## HCOOH* → HCO* + OH* on CO-precovered Mo(110) (10.7 CO/nm²), supercell area of 1.12 nm²
rev-vdW-DF2 results
remark: the barrier may be too high, as the path starts above the reactants' lowest state
d(C–O) at the transition state for the bond being cleaved: 1.88 Å
modulus of the imaginary harmonic frequency of the transition structure on a rigid slab: 204 cm-1
q_Bader(ads) at the TS: -0.93 e
zero-point energy correction to the forward activation energy: -0.10 eV